[SevenNet-l3i5 (machine-learned potential)] (0 0 1)-oriented Zr6Zn5In surface (space group Immm, orthorhombic), 19.6 Å thick: surface energy = 1.18 J/m2
[HSE] HfNbN2 (space group Pbcm, orthorhombic): density of states within about 0.4 eV of the Fermi level = 0.231 states/eV per atom
[PET-OMat-S (machine-learned potential)] CoNiIn6 (space group Pmn21, orthorhombic): formation energy = -0.04 eV/atom
[r²SCAN] (1 1 0)-oriented V2CrMn surface (space group Fm-3m, cubic), 4.0 Å thick: surface energy = 3.30 J/m2
[AM05] Ge2Si (space group P-3m1), neutral Li interstitial, 24-atom cell: calculated widest gap near the Fermi level = 0.416 eV, calculated gap between filled and empty levels = 0.000 eV
[GGA-PBEsol] TaCo3 (space group I4/mmm, tetragonal), Pd_Co center (site 3 of 3), 1/24 substitution: spin polarisation near the Fermi level = -23.34 %, largest spin moment on one atom = 0.714 μB
[GGA-PBEsol] Fr2NaRhF6 (space group Fm-3m, cubic), Pb_Na center, 1/4 substitution: net spin moment of the cell = 1 μB, largest spin moment on one atom = 0.227 μB
[SG4] ordered Mg0.125Cd0.75Zn0.125Se (space group P-42m, tetragonal), Te_Se center (next to 3 Cd and 1 Mg), 1/16 substitution: substitution energy = 0.59 eV
[DFT-LDA] Mn3Ga (space group Pm-3m): density of states within about 0.4 eV of the Fermi level = 1.366 states/eV per atom, spin polarisation near the Fermi level = 46.22 %, largest spin moment on one atom = 1.295 μB, magnetocrystalline anisotropy (positive for an easy axis) = 0.000 meV/atom, magnetocrystalline anisotropy per volume (positive for an easy axis) = 0.000 MJ/m³, orbital moment of the most magnetic element = 0.018 μB; vs measured: Mn3Ga (D0_22, I4/mmm): ordered moment = 3.29 μB (for Mn, 2b site, total magnitude, tilted 21 deg from c-axis, neutron diffraction), magnetic anisotropy constant = 1 MJ/m³ (298 K)
[HSE] TiCoSn (space group Pnma): density of states within about 0.4 eV of the Fermi level = 0.358 states/eV per atom
[r²SCAN] BaMnFeAs2 (space group I-4m2, tetragonal): largest spin moment on one atom = 3.887 μB
[r²SCAN] (0 0 1)-oriented Al5Se8 surface (space group F-43m, cubic), 10.4 Å thick: surface energy = 0.11 J/m2
[HISS] (0 1 0)-oriented RbKSe5 surface (space group Cm, monoclinic), 8.4 Å thick: ionization energy = 4.88 eV
[r2SCAN+D3(BJ)-ATM] Zr3GeN (space group Cmcm, orthorhombic), O_N center, 1/6 substitution: substitution energy = -1.67 eV
[HISS] Mg3Hf2TiN6, (100) film, about 13 Å thick (on the ordered crystal's own axes): calculated band gap = 2.53 eV
[r²SCAN] TaRu2RhAl2 (space group P4mm), neutral Ru vacancy (site 3 of 4), 48-atom cell: density of states within about 0.4 eV of the Fermi level = 0.508 states/eV per atom
[GGA-PBEsol] Sn3Ge9Si2 (space group P1), neutral Ge vacancy (site 8 of 9), 28-atom cell: density of states within about 0.4 eV of the Fermi level = 0.220 states/eV per atom
[MS-PBEl] eldfellite (NaFeS2O8) (remark: not the ground state): largest spin moment on one atom = 4.175 μB
[vdW-DF3-opt2] Y5Ge3 (space group P63/mcm), Ga substituting for Ge, 1 in 12: density of states within about 0.4 eV of the Fermi level = 0.643 states/eV per atom
[GGA-PBEsol] BaMgZnGa2 (space group I-4m2), Al substituting for Ga, 25% Al: density of states within about 0.4 eV of the Fermi level = 0.507 states/eV per atom
[PET-OMat-S (machine-learned potential)] 4H-zinc sulfide, Sn_Zn center (site 2 of 2), 1/16 substitution: substitution energy = 2.16 eV
[OFR2] ordered Zn2Sn0.5Ge0.5O4 (space group C2/m, monoclinic), neutral Sn_Zn center (6-fold site), 28-atom supercell, referenced to the pure elements (remark: doubtful: it includes the strain energy of another functional's geometry): formation energy = 2.76 eV
[TM] (0 0 1)-oriented SrMgSn surface (space group Pnma, orthorhombic), 17.5 Å thick (remark: doubtful: it includes the strain energy of another functional's geometry): surface energy = 0.86 J/m2
[HSE] Y2Cu2Ga (space group C2/m), neutral Y vacancy, 35-atom cell: density of states within about 0.4 eV of the Fermi level = 0.534 states/eV per atom
[r²SCAN] Cs2RuO2Cl4 (space group I4/mmm), (100) surface, 14.5 Å film: ionization energy = 6.62 eV
[r²SCAN] (1 0 0)-oriented Sr2TeH2 surface (space group I4/mmm, tetragonal), 12.3 Å thick: distance between the film's outermost nuclei = 10.33 Å, shortest distance between two atoms = 2.295 Å
[r²SCAN] LaFe2AlO6 (space group Imm2), (100) surface, 8.4 Å film: mean distance to the nearest neighbour = 1.972 Å, distance between the film's outermost nuclei = 7.646 Å, shortest distance between two atoms = 1.851 Å
[GGA-PBEsol] Ba2Pd6AlAs (space group R-3m, rhombohedral), In_Al center, 1/4 substitution: density of states within about 0.4 eV of the Fermi level = 0.377 states/eV per atom
[PET-OMat-S (machine-learned potential)] MnPt2Cu6 (space group C2/m, monoclinic) (remark: not the ground state): volume = 12.9 Å³/atom
[optB88-vdW] PdBr3 (space group C2/m, monoclinic), freestanding sheet, 3-layer (remark: doubtful: the cells may differ in a second way, such as a distortion that only some of them made, so their differences needn't come from the stated change): density of states within about 0.2 eV of the Fermi level = 1.207 states/eV per atom
[r²SCAN] 1T-tantalum disulfide: density of states within about 0.2 eV of the Fermi level = 0.509 states/eV per atom, mean Fermi velocity = 5.262 10⁵ m/s
[r²SCAN] HfTi2Al2 (space group P4/mbm): volume = 17.6 Å³/atom